Simulation summary

vanadium disulfide, nanosheet, -3% in-plane uniaxial strain perpendicular to the shortest lattice vector / LDA / E_vac − EF 6.10 eV
PtZrS4 [P2/m, no. 10], -0.75% (100) biaxial strain / rev-vdW-DF2 / CBM effective mass 0.42 m₀